1. ZnMgO$_2$ (Pmc2$_1$, No. 26), Ar interstitial, an ordered alloy: DD-RSH-CAM (remark: the carriers may be the host's own; a lower state may be missing; a further charge may be stable; this method missed its lab check) lowest thermodynamically stable charge state 0.00 e
2. ZnMgSe$_2$ (P-4m2, No. 115), Se-site Sb, an ordered alloy: r²SCAN+rVV10 with HSE06 band edges (remark: a further charge may be stable; this method missed its lab check) lowest thermodynamically stable charge state -1 e
3. c-BP, Mn interstitial: r²SCAN with HSE06 band edges (remark: a lower state may be missing; a further charge may be stable) lowest thermodynamically stable charge state -1 e
4. Zn$_7$MgSe$_8$ (F-43m, No. 216), B interstitial, an ordered alloy: DD-RSH-CAM (remark: a lower state may be missing; this method missed its lab check) lowest thermodynamically stable charge state -1 e
5. Si$_2$CN$_4$ (Aea2, No. 41), N-site H, on the 8b site with 1 C neighbours at a mean 1.21 Å: r²SCAN with HSE06 band edges (remark: the carriers may be the host's own; a charge may not be stable) lowest thermodynamically stable charge state -3 e
6. AlInP$_2$ (P-4m2, No. 115), Mg interstitial: DFT-HSE06 (remark: a further charge may be stable; a lower state may be missing; the guest may have taken a host atom's site; this method missed its lab check) lowest thermodynamically stable charge state 0.00 e
7. orthorhombic perovskite ZrPbO$_3$ (Pbam, No. 55), Pb-site Sn, on the 4g site with 4 O neighbours at a mean 2.50 Å: DFT-HSE06 (remark: a charge may not be stable; a further charge may be stable) lowest thermodynamically stable charge state -4 e
8. C-type La$_2$O$_3$, La-site Ca, on the 24d site with 6 O neighbours at a mean 2.45 Å: DFT-HSE06 (remark: not checked against measurements) lowest thermodynamically stable charge state -1 e
9. wurtzite BeO (P6$_3$mc, No. 186), Be-site Fe: r²SCAN with HSE06 band edges (remark: a further charge may be stable; this method missed its lab check) lowest thermodynamically stable charge state -3 e